DFT results

With PBEsol+SOC, we obtain for BiFrMn in P4/nmm a largest spin moment on one atom of 3.896 μB and a largest orbital moment on one atom, in size of 0.106 μB.

Calculations on ErPS4 in I4_1/amd with HSE06 yield a largest spin moment on one atom of 2.995 μB.

With LDA, we obtain for NiZrGeAs in P4/nmm a largest spin moment on one atom of 0.000 μB.

Calculations on VTe in Cmcm (-1% biaxial strain in the (001) plane) with PBEsol yield a largest spin moment on one atom of 1.903 μB, an energy relative to the unstrained cell of 1.127 meV/atom and a mean in-plane stress, positive in tension of -0.830 GPa.

With HSE06, we obtain for MnS3Sc in Pnma a largest spin moment on one atom of 3.991 μB.

Calculations on H6MnNaRb in F-43m with HSE06 yield a largest spin moment on one atom of 3.236 μB.

With HSEsol, we obtain for MnSnS3 in P21/m (spins ferromagnetic) a largest spin moment on one atom of 4.317 μB.

Calculations on PbS3V in Cmc2_1 (collinear AFM, moments changing sign from one (100) plane to the next) with LC-ωPBE yield a largest spin moment on one atom of 1.088 μB.

With OFR2, we obtain for GdHO2 in P21/m a largest spin moment on one atom of 6.649 μB.

With r2SCAN, we obtain for Na3O4Pu in Fmmm ((001) biaxial strain, ε = +3.6%) a largest spin moment on one atom of 3.448 μB.

With HISS, we obtain for IrMg2Pt9 in P4/mmm (remark: doubtful) a largest spin moment on one atom of 1.488 μB.

With HSE06, we obtain for MnSe (manganese(II) selenide) in P6_3/mmc (remark: not the ground state; doubtful: it relaxed to a cell whose proportions differ from the given one's by over 8%) a largest spin moment on one atom of 4.581 μB.